Simulation summary

LDA gives a sheet of ScCl3 (space group R-3) (2 layers) an EA of 4.62 eV.
r²SCAN predicts that a (110) slab of diamond (C) (18.9 Å film, hydrogen-capped) has an EA of 0.58 eV.
HSE06 gives the Al$_2$CTe (11$\bar{2}$0) surface (space group R3m, #160) (3.6 Å film) an EA of 3.25 eV.
r²SCAN predicts that the In$_2$AlP$_2$As (100) surface (space group Imm2, #44) (4.2 Å film) has an EA of 3.55 eV.